Computed values

r2SCAN+U gives KCeVWO6 (Cm) an electron band mass of 1.60 m_0.